PBEsol predicts that the (118) surface of Hf2Sb [I4/mmm] has a work function of 4.0 eV. r2SCAN gives the (010) surface of Ca3Y2Ge5 [Cmcm] a work function of 1.9 eV. r2SCAN predicts that the (010) surface of MgRhSn₂ [C2/m] has a work function of 4.3 eV. r2SCAN gives the (102) surface of Mo₃TcV₄ [Pmmm] a work function of 4.2 eV. r2SCAN gives the (110) surface of Mn3Os2Si [Immm] a work function of 3.9 eV. r2SCAN gives the (0001) surface of N₄Sc₄Zr [R3̄m] a work function of 4.6 eV. r2SCAN gives the (010) surface of H₃Mo₁₆Ta₂Te₂₄ [P1̄] a work function of 5.0 eV. r²SCAN+rVV10 predicts that the (101) surface of SiZr₂ [I4/mcm] has a work function of 3.3 eV.